Compound; Symmetry; Functional; Remark; Formation energy [eV/atom]
CaMg₂Al₂; I4/mmm; PBEsol; -; -0.10
NaMgP; R3̄m; PBEsol; -; -0.59
Sr3La2O6; I4/mmm; rVV10; doubtful: it includes the strain energy of another functional's geometry; -2.98
In₄BN₂Sb₃; R3m; LDA; -; 0.06
chalcopyrite CdSiSb₂; -; HSE06; doubtful: it includes the strain energy of another functional's geometry; 0.01
Ni₂AgSn₂; P3m1; PET-OMat-S (machine-learned potential); -; -0.15
Rb₂PtS₂; Immm; LDA; -; -1.06
AgTaSe₃; Cmcm; TPSS; doubtful: it includes the strain energy of another functional's geometry; -0.52
Li₂GeSSe₂; Cmc2₁; LDA; -; -0.83
HPbSeCl; C2/m; r²SCAN+rVV10; -; -0.67
Pb2Cd3STe4; R3m; PET-OMAD-S (machine-learned potential); -; -0.30
Th2NAsO; P3m1; HSE06; doubtful: it includes the strain energy of another functional's geometry; -2.43
PdAl₂; P6̄2m; optPBE-vdW; -; -0.57
L21 TiRu₂Ge; -; LDA; -; -0.73
Cu₂HgO₃; R3̄m; RPA@r²SCAN; -; -0.44
ZrTi2Pt3Si3; P3m1; LDA; doubtful: it includes the strain energy of another functional's geometry; -0.99